Simulation summary

Hf3Ni7P4 (hafnium nickel phosphide) in C2/m / r2SCAN / reflectivity for light of wavelength 450 nm 46 % / reflectivity for light of wavelength 550 nm 49 % / reflectivity for light of wavelength 633 nm 50 % / reflectivity for light of wavelength 650 nm 50 %
ScPt2Al4 intermetallic in Pnma / r2SCAN / L* (CIELAB colour) 77 / a* 2 / CIELAB yellow-blue coordinate b* 2 / colour coordinate C* (CIELAB) 3